DFT results

Q: What does DFT-HSE06 give for a Zr_Si-Ga_Si pair in α-quartz silica (P3221) (remark: the host may rearrange around Ga_Si–Zr_Si(+1); shallow levels aren't counted)?
A: The highest stable charge state is 1 e.